Computed values

PBEsol gives LaLuTa2O8 [P2] an effective mass of electrons of 1.78 m_e.
LDA (VWN) gives SnZnO2 [P4mm] (remark: doubtful) an effective mass of electrons of 0.34 m_e.